compound & symmetry & system & theory & result \\
\hline
BAlP$_2$ & No. 160 & - & PBEsol & ΔH$_f$ -0.20 eV per atom \\
Ti3VO8 & Cmmm & +1.2% biaxial strain in the (001) plane & PBEsol & cell volume per atom 10.4 Å3/atom \\
disodium manganese diphosphate & No. 74 & - & r2SCAN & total magnetic moment per atom 0.00 μB per atom \\
CdZnF$_4$ & No. 141 & - & SevenNet-0 (machine-learned potential) & ΔH$_f$ -2.14 eV per atom \\